## CaNiGa4 (space group Pmma), Pt substituting for Ni, 1 in 4
DFT (PBEsol) results
near-Fermi-level density of states (DOS, window half-width ≈ 0.4 eV): 0.315 states/eV per atom

## ScNbPd14 (space group P4/mmm)
DFT (PBEsol) results
near-Fermi-level density of states (DOS, window half-width ≈ 0.4 eV): 1.012 states/eV per atom

## Hf6TiN7 (space group I4/mmm), Zr_Hf (site 1 of 3), Zr doping level: 16.7%
DFT (PBEsol) results
near-Fermi-level density of states (DOS, window half-width ≈ 0.4 eV): 0.329 states/eV per atom

## V3S5 (space group P-1)
DFT (PBEsol) results
near-Fermi-level density of states (DOS, window half-width ≈ 0.4 eV): 0.585 states/eV per atom
spin polarization near the Fermi level: 9.03 %
maximum atom-resolved spin moment: 1.393 μB

## pyrite-type palladium diselenide
revTPSS results
near-Fermi-level density of states (DOS, window half-width ≈ 0.4 eV): 0.565 states/eV per atom

## orthorhombic copper germanium selenide (space group Imm2), Zn_Cu, Zn doping level: 10%
DFT (PBEsol) results
near-Fermi-level density of states (DOS, window half-width ≈ 0.4 eV): 0.183 states/eV per atom

## CoAgCu3 (space group I4mm)
DFT (PBEsol) results
near-Fermi-level density of states (DOS, window half-width ≈ 0.4 eV): 0.676 states/eV per atom
spin polarization near the Fermi level: -57.47 %
maximum atom-resolved spin moment: 1.608 μB

## MoInO4 (space group I4_1md)
BEEF-vdW results
near-Fermi-level density of states (DOS, window half-width ≈ 0.4 eV): 0.344 states/eV per atom
spin polarization near the Fermi level: 66.41 %
maximum atom-resolved spin moment: 0.876 μB

## Mg3Y3RhPd2 (space group P31m), neutral B interstitial, 27-atom cell
DFT (PBEsol) results
near-Fermi-level density of states (DOS, window half-width ≈ 0.4 eV): 0.677 states/eV per atom

## ordered Sn0.5Ge0.25Si0.25 (space group Pm), Bi_Sn (site 4 of 6), site fraction 1/12
HSE12s results
near-Fermi-level density of states (DOS, window half-width ≈ 0.4 eV): 0.134 states/eV per atom

## VInO3 (space group R3c)
DFT-LDA results
near-Fermi-level density of states (DOS, window half-width ≈ 0.4 eV): 0.556 states/eV per atom
spin polarization near the Fermi level: 97.11 %
maximum atom-resolved spin moment: 1.755 μB

## Fe4Co3Pd (space group I4/mmm)
HSE12s results
near-Fermi-level density of states (DOS, window half-width ≈ 0.4 eV): 0.377 states/eV per atom
spin polarization near the Fermi level: -45.07 %
maximum atom-resolved spin moment: 3.555 μB

## Pt4Sn (space group C2/c), neutral V_Pt (11-fold site), 30-atom simulation cell
DFT-LDA results
near-Fermi-level density of states (DOS, window half-width ≈ 0.4 eV): 0.625 states/eV per atom

## La2Cu3Ga (space group Fmmm), Pd substituting for Cu (site 2 of 2), 8.33% Pd
rev-vdW-DF2 results
near-Fermi-level density of states (DOS, window half-width ≈ 0.4 eV): 0.811 states/eV per atom

## CaScSn6 (space group P4/mmm)
optB88-vdW results
near-Fermi-level density of states (DOS, window half-width ≈ 0.4 eV): 0.457 states/eV per atom

## L12 TaCo3 (space group Pm-3m), Mg substituting for Ta, 1 in 8
N12 results
near-Fermi-level density of states (DOS, window half-width ≈ 0.4 eV): 1.228 states/eV per atom

## A15 Cr3Pt (space group Pm-3n), Re substituting for Pt, 25% Re
HSE06 hybrid DFT results
near-Fermi-level density of states (DOS, window half-width ≈ 0.4 eV): 0.698 states/eV per atom

## Mg2YGe2 (space group I4/mmm), La_Y, site fraction 1/5
HSE06 hybrid DFT results
near-Fermi-level density of states (DOS, window half-width ≈ 0.4 eV): 0.354 states/eV per atom

## Sc2Rh5P2 (space group P4/mmm), neutral Sc_i, 36-atom simulation cell
r2SCAN meta-GGA results
near-Fermi-level density of states (DOS, window half-width ≈ 0.4 eV): 0.464 states/eV per atom

## V5S4 (space group I4/m)
HSE06 hybrid DFT results
near-Fermi-level density of states (DOS, window half-width ≈ 0.4 eV): 0.408 states/eV per atom

## Pt2Cu (space group P3m1), Ag_Cu (next to 3 Cu and 9 Pt), site fraction 1/12
HSE06 hybrid DFT results
near-Fermi-level density of states (DOS, window half-width ≈ 0.4 eV): 0.513 states/eV per atom

## HfTa3Si2 (space group Fmm2), neutral V_Ta (next to 3 Hf, 4 Si and 8 Ta), 36-atom simulation cell
r²SCAN+SOC results
near-Fermi-level density of states (DOS, window half-width ≈ 0.4 eV): 0.504 states/eV per atom

## MgTaN2 (space group I4_1/amd), C_N, site fraction 1/16
HSE06 hybrid DFT results
near-Fermi-level density of states (DOS, window half-width ≈ 0.4 eV): 0.144 states/eV per atom

## Ti8Co5Ir3 (space group I4/mmm)
HSE06 hybrid DFT results
near-Fermi-level density of states (DOS, window half-width ≈ 0.4 eV): 0.401 states/eV per atom
spin polarization near the Fermi level: 66.84 %
maximum atom-resolved spin moment: 1.836 μB

## Ca3CoIn3Sn2 (space group P-62m)
DFT (PBEsol) results
near-Fermi-level density of states (DOS, window half-width ≈ 0.4 eV): 0.498 states/eV per atom

## LaInAl (space group P-6m2), neutral Al_In, 36-atom simulation cell
r²SCAN-L results
near-Fermi-level density of states (DOS, window half-width ≈ 0.4 eV): 0.548 states/eV per atom

## A15 Ti3Ir (space group Pm-3n), Hf substituting for Ti, 1 in 24
r2SCAN meta-GGA results
near-Fermi-level density of states (DOS, window half-width ≈ 0.4 eV): 1.222 states/eV per atom

## TaVSi2As2 (space group P4mm)
r2SCAN meta-GGA results
near-Fermi-level density of states (DOS, window half-width ≈ 0.4 eV): 0.247 states/eV per atom

## Fe2P-type Pt2Ge (space group P-62m), Pd substituting for Pt (10-fold site), 16.7% Pd
HSE03 results
remark: doubtful
near-Fermi-level density of states (DOS, window half-width ≈ 0.4 eV): 0.213 states/eV per atom

## Ba2MgZn3Si4 (space group P-4m2), La_Ba, site fraction 1/8
DFT (PBEsol) results
near-Fermi-level density of states (DOS, window half-width ≈ 0.4 eV): 0.233 states/eV per atom

## TaPt2S3Se3 (space group P3m1), neutral O interstitial, 36-atom cell
optB88-vdW results
near-Fermi-level density of states (DOS, window half-width ≈ 0.4 eV): 0.178 states/eV per atom

## ZrPt4Hg3Au (space group Fmm2)
r²SCAN-L results
near-Fermi-level density of states (DOS, window half-width ≈ 0.4 eV): 0.544 states/eV per atom